Calculated properties

Formula; Case; Method; Remark; Result
the gas-phase oxidative addition RuCl2(CO)2 + CH3OH → RuH(CH3O)Cl2(CO)2; -; PBE0-D3(BJ)//ωB97X-D3(BJ); the same calculation in ωB97M-V missed its lab check on activation energies; activation enthalpy at 298 K relative to the separated reactants on the singlet surface 128.1 kJ mol⁻¹
the gas-phase protolysis Ni(CH2CHCH2)Cp + (CH3)2NNH2 → Ni(CH3N(CH3)NH)Cp + CH3CHCH2; -; PBE0-D3(BJ)//ωB97X-D3(BJ); the same calculation in ωB97M-V missed its lab check on activation energies; activation enthalpy at 298 K relative to the separated reactants on the singlet surface 61.1 kJ mol⁻¹
gas-phase ligand exchange Ti(N(CH3)2)2Cl2 + Al(CH3)3 → Ti(N(CH3)2)(CH3)Cl2 + Al(N(CH3)2)(CH3)2; -; PW6B95-D3(BJ)//ωB97X-D3(BJ); "not checked against measurements; the saddle lies below the separated products"; activation enthalpy at 298 K relative to the separated reactants on the singlet surface -4.0 kJ mol⁻¹
protolysis reaction RhF₆(g) + (CH₃)₃CNH₂(g) → Rh((CH₃)₃CNH)F₅(g) + HF(g); -; PBE0-D3(BJ)//ωB97X-D3(BJ); the same calculation in ωB97M-V missed its lab check on activation energies; transition-state enthalpy relative to the free reactants at 298 K for the quartet pathway -72.4 kJ mol⁻¹
gas-phase insertion pathway from SiF₄ + SiHCl to SiHClFSiF₃; -; PBE0-D3(BJ)//ωB97X-D3(BJ); the same calculation in ωB97M-V missed its lab check on activation energies; activation enthalpy at 298 K relative to the separated reactants on the singlet surface 21.9 kJ mol⁻¹
gas-phase ligand exchange NiCl2 + SiH3N(CH3)2 → Ni(N(CH3)2)Cl + SiH3Cl; -; r2SCAN-D4//ωB97X-D3(BJ); "not checked against measurements; the saddle lies below the separated products"; enthalpic barrier at 298 K from infinitely separated reactants along the triplet reaction path -6.8 kJ mol⁻¹
gas-phase formation of Al(OH)₃ and CH₄ from Al(CH₃)(OH)₂ and H₂O by protonolysis; -; PBE0-D3(BJ)//ωB97X-D3(BJ); the same calculation in ωB97M-V missed its lab check on activation energies; activation enthalpy at 298 K relative to the separated reactants on the singlet surface -11.7 kJ mol⁻¹
the gas-phase protolysis Ti(OH)2F2 + H2O → Ti(OH)3F + HF; -; PW6B95-D3(BJ)//ωB97X-D3(BJ); "the same calculation in ωB97M-V missed its lab check on activation energies; the saddle lies below the separated products"; activation enthalpy at 298 K relative to the separated reactants on the singlet surface 32.4 kJ mol⁻¹
gas-phase formation of SiCl₂(OCH₃)₂ and H₂ from SiHCl₂OCH₃ and CH₃OH by protonolysis; -; PW6B95-D3(BJ)//ωB97X-D3(BJ); the same calculation in ωB97M-V missed its lab check on activation energies; activation enthalpy at 298 K relative to the separated reactants on the singlet surface 113.1 kJ mol⁻¹
gas-phase formation of MoBrF₅ and HF from MoF₆ and HBr by protonolysis; -; PBE0-D3(BJ)//ωB97X-D3(BJ); "the same calculation in ωB97M-V missed its lab check on activation energies; part of the path wasn't followed, so the barrier may be higher"; activation enthalpy at 298 K relative to the separated reactants on the singlet surface 84.9 kJ mol⁻¹
formation of Al(CH₂)(CH₃)₂ and OH from Al(CH₃)₃ and a free O atom via gas-phase abstraction; -; ωB97M-V//ωB97X-D3(BJ); "this method missed its lab check on activation energies; the saddle lies below the separated products"; enthalpic barrier at 298 K from infinitely separated reactants along the triplet reaction path -106.8 kJ mol⁻¹
oxygen atom transfer between Ru(CH₂CHCHCH₂)(CO)₂ and N₂O to give RuO(CH₂CHCHCH₂)(CO)₂ and N₂ in the gas phase; -; PBE0-D3(BJ)//ωB97X-D3(BJ); "the same calculation in ωB97M-V missed its lab check on activation energies; a far lower saddle may exist"; activation enthalpy at 298 K relative to the separated reactants on the singlet surface 130.4 kJ mol⁻¹
the gas-phase abstraction Ru(EtCp)2 + F → Ru(cyclo[C(CHCH3)CHCHCHCH])(EtCp) + HF; -; PBE0-D3(BJ)//ωB97X-D3(BJ); the same calculation in ωB97M-V missed its lab check on activation energies; activation enthalpy ΔH‡ at 298 K for the doublet pathway from isolated reactants -133.3 kJ mol⁻¹
the gas-phase abstraction Ni(dmap)2 + CH3 → Ni(CH3N(CH2)CH2CH(CH3)O)(dmap) + CH4; dmap: 1-dimethylamino-2-propoxide; PBE0-D3(BJ)//ωB97X-D3(BJ); "the same calculation in ωB97M-V missed its lab check on activation energies; spin-contaminated"; activation enthalpy ΔH‡ at 298 K for the doublet pathway from isolated reactants 31.2 kJ mol⁻¹
gas-phase formation of Ta(NH₂)₃Cl₂ and CH₄ from Ta(CH₃)(NH₂)₂Cl₂ and NH₃ by protonolysis; -; ωB97M-V//ωB97X-D3(BJ); this method missed its lab check on activation energies; activation enthalpy at 298 K relative to the separated reactants on the singlet surface 40.2 kJ mol⁻¹
the gas-phase oxidative addition Pt(CH3)2(CO)2 + CH4 → PtH(CH3)3(CO)2; -; CCSD(T)//ωB97X-D3(BJ); "the same calculation in ωB97M-V missed its lab check on activation energies; its basis overbinds saddles with such heavy atoms, so the barrier is probably too low"; activation enthalpy at 298 K relative to the separated reactants on the singlet surface 222.6 kJ mol⁻¹
the gas-phase ligand exchange SiF4 + GeH4 → SiHF3 + GeH3F; -; PW6B95-D3(BJ)//ωB97X-D3(BJ); not checked against measurements; activation enthalpy at 298 K relative to the separated reactants on the singlet surface 182.1 kJ mol⁻¹
gas-phase protolysis Ti(N(CH3)2)3Cp + HCOOH → Ti(N(CH3)2)3(HCOO) + CpH; -; PBE0-D3(BJ)//ωB97X-D3(BJ); "the same calculation in ωB97M-V missed its lab check on activation energies; part of the path wasn't followed, so the barrier may be higher"; activation enthalpy at 298 K relative to the separated reactants on the singlet surface 61.3 kJ mol⁻¹
gas-phase formation of NbF₂I₃ and HF from NbF₃I₂ and HI by protonolysis; -; CCSD(T)//ωB97X-D3(BJ); "the same calculation in ωB97M-V missed its lab check on activation energies; its basis overbinds saddles with such heavy atoms, so the barrier is probably too low"; activation enthalpy at 298 K relative to the separated reactants on the singlet surface 29.7 kJ mol⁻¹
abstraction SiCl(CH₃)₃(g) + GeH₃(g) → Si(CH₃)₃(g) + GeH₃Cl(g); -; ωB97M-V//ωB97X-D3(BJ); this method missed its lab check on activation energies; activation enthalpy ΔH‡ at 298 K for the doublet pathway from isolated reactants 118.0 kJ mol⁻¹
the gas-phase ligand exchange Rh(CH2CHCH2)3 + Zn(C2H5)2 → Rh(CH2CHCH2)2(C2H5) + Zn(CH2CHCH2)(C2H5); -; PBE0-D3(BJ)//ωB97X-D3(BJ); "not checked against measurements; the saddle lies below the separated products; part of the path wasn't followed, so the barrier may be higher; a lower saddle may exist"; activation enthalpy at 298 K relative to the separated reactants on the singlet surface 33.2 kJ mol⁻¹
protolysis reaction IrCl₃(g) + (CH₃)₂NNH₂(g) → Ir(CH₃N(CH₃)NH)Cl₂(g) + HCl(g); -; PBE0-D3(BJ)//ωB97X-D3(BJ); "the same calculation in ωB97M-V missed its lab check on activation energies; strong spin-orbit coupling is left out"; enthalpic barrier at 298 K from infinitely separated reactants along the triplet reaction path -75.2 kJ mol⁻¹
gas-phase elimination of Hacac (enol acetylacetone) from Co(acac)2 + HI, forming Co(acac)I; Hacac: acetylacetone (enol), acac: acetylacetonate; PW6B95-D3(BJ)//ωB97X-D3(BJ); "the same calculation in ωB97M-V missed its lab check on activation energies; the saddle lies below the separated products"; transition-state enthalpy relative to the free reactants at 298 K for the quartet pathway -4.4 kJ mol⁻¹
gas-phase formation of Pt(CH₃CH₂O)Cl(CO)₂ and HCl from PtCl₂(CO)₂ and CH₃CH₂OH by protonolysis; -; ωB97M-V//ωB97X-D3(BJ); this method missed its lab check on activation energies; activation enthalpy at 298 K relative to the separated reactants on the singlet surface 82.4 kJ mol⁻¹
gas-phase oxidative addition Rh(C2H4)Cp + HF → RhH(C2H4)CpF; -; CCSD(T)//ωB97X-D3(BJ); "the same calculation in ωB97M-V missed its lab check on activation energies; its basis overbinds saddles with such heavy atoms, so the barrier is probably too low"; activation enthalpy at 298 K relative to the separated reactants on the singlet surface 21.9 kJ mol⁻¹
gas-phase formation of Al(CH₃)(PH₂)Cl and CH₄ from Al(CH₃)₂Cl and PH₃ by protonolysis; -; CCSD(T)//ωB97X-D3(BJ); the same calculation in ωB97M-V missed its lab check on activation energies; activation enthalpy at 298 K relative to the separated reactants on the singlet surface 102.7 kJ mol⁻¹
gas-phase formation of WBrF₄ and HBr from WBr₂F₃ and HF by protonolysis; -; PBE0-D3(BJ)//ωB97X-D3(BJ); "the same calculation in ωB97M-V missed its lab check on activation energies; the saddle lies below the separated products; strong spin-orbit coupling is left out"; activation enthalpy ΔH‡ at 298 K for the doublet pathway from isolated reactants -16.8 kJ mol⁻¹
gas-phase reaction IrCl3 + NH3 → IrCl2(NH2) + HCl; -; CCSD(T)//PBE0-D3(BJ); "not checked against measurements; the program warned about an electronic state; a large T1 diagnostic; the products need a change of spin; the barrier from the reactants' complex may be much higher"; single-step enthalpy barrier at 298 K from separated reactants 8.8 kJ mol⁻¹
gas-phase formation of CoI(CO)₃ and CH₃CHCH₂ from Co(CH₂CHCH₂)(CO)₃ and HI by protonolysis; -; PBE0-D3(BJ)//ωB97X-D3(BJ); the same calculation in ωB97M-V missed its lab check on activation energies; activation enthalpy at 298 K relative to the separated reactants on the singlet surface 61.3 kJ mol⁻¹
gas-phase insertion pathway from SiH(CH₃)₃ + SiHCl to CH₃SiH(CH₃)SiHClCH₃; -; CCSD(T)//ωB97X-D3(BJ); the same calculation in ωB97M-V missed its lab check on activation energies; activation enthalpy at 298 K relative to the separated reactants on the singlet surface 73.5 kJ mol⁻¹
gas-phase protolysis Sc(Me-amd)Cp2 + HCl → Sc(Me-amd)CpCl + CpH; Me-amd: N,N'-dimethylacetamidinate; PW6B95-D3(BJ)//ωB97X-D3(BJ); "the same calculation in ωB97M-V missed its lab check on activation energies; a lower saddle may exist"; activation enthalpy at 298 K relative to the separated reactants on the singlet surface 28.9 kJ mol⁻¹
the gas-phase protolysis Mo(NH2)F5 + NH3 → Mo(NH2)2F4 + HF; -; PBE0-D3(BJ)//ωB97X-D3(BJ); the same calculation in ωB97M-V missed its lab check on activation energies; activation enthalpy at 298 K relative to the separated reactants on the singlet surface 34.0 kJ mol⁻¹